Q: What does M05-2X give for cubic Au2S (digold sulfide) (Pn-3m) (4 GPa)?
A: The computed minimum direct band gap is 5.130 eV.

Q: What does DFT-HSE06 give for monoclinic ScBS3 (C2/m)?
A: The computed minimum direct band gap is 2.333 eV.

Task: estimate the DFT-PBEsol result for Ba4AsI5 (C2/m).
Answer: computed minimum direct band gap 1.537 eV

Task: estimate the DD-r2SCANH result for trigonal Ac2O3 (actinium sesquioxide) (P-3m1) (4 GPa).
Answer: computed minimum direct band gap 6.156 eV

Q: What does DFT-HSE06 give for cubic Cs3OI (Pm-3m)?
A: The computed minimum direct band gap is 1.595 eV.

Q: What does HSEsol give for alpha-NaFeO2-type SrHfN2 (under biaxial strain of +2% in the (0001) plane)?
A: The computed minimum direct band gap is 1.760 eV.

Q: What does optB86b-vdW give for rhombohedral Mg3Pb4S7 (R-3m) (remark: doubtful: the gap is so narrow that the bands may be crossed or inverted)?
A: The computed minimum direct band gap is 0.928 eV.

Task: estimate the DFT-r2SCAN result for rhombohedral ordered Cd0.5Hg0.5S (R3m).
Answer: computed minimum direct band gap 0.511 eV

Q: What does DFT-HSE06 give for As2O3 (Fdd2)?
A: The computed minimum direct band gap is 5.129 eV.
Experimentally, As2O3 (monoclinic, P21/c) has a band gap of 4.0 eV.

Task: estimate the DFT-HSE06 result for trigonal Cd5HgTe6 (P3m1).
Answer: computed minimum direct band gap 1.071 eV and orientationally averaged effective hole mass (harmonic average) 0.225 m_e

Q: What does DD-RSH-CAM give for Cs2ZrBr5I (I4mm) (+1.6% biaxial strain in the (100) plane)?
A: The computed minimum direct band gap is 4.830 eV.

Task: estimate the GW (G0W0 from PBEsol) result for Al5C3N (P63mc) (-1.5% biaxial strain in the (10-10) plane).
Answer: computed minimum direct band gap 2.342 eV

Task: estimate the DFT-HSE06 result for orthorhombic Ag2ScF5 (Immm).
Answer: computed minimum direct band gap 3.580 eV

Q: What does PBE0 give for triclinic ordered SnS1.5Se0.5 (P-1) (under biaxial strain of +0.8% in the (100) plane)?
A: The computed minimum direct band gap is 2.366 eV.

Task: estimate the DFT-HSE06 result for orthorhombic Ag2Se (disilver selenide) (Pnma) (remark: doubtful).
Answer: computed minimum direct band gap 0.386 eV
Experiment gives Ag2Se (β, orthorhombic, P212121) a band gap of 0.15 eV (bulk).

Task: estimate the GW (G0W0 from r2SCAN) result for tetradymite-type Bi2Te2Se (+3% uniaxial deformation along [1-100]).
Answer: computed minimum direct band gap 0.488 eV
As measured, unstrained Bi2Te2Se (R-3m) has a band gap of 0.29 eV (maximum of Bi2Te3-Bi2Se3 solid solutions, near this composition).